Calculated properties

[DFT (PBEsol)] NiCu5 (C2/m): smallest interatomic separation = 2.488 angstrom
[DFT (PBE)] monoclinic HfSnO4 (P21/c, no. 14): smallest interatomic separation = 2.078 angstrom
[DFT (PBEsol)] O'3-sodium nickelate: smallest interatomic separation = 1.897 angstrom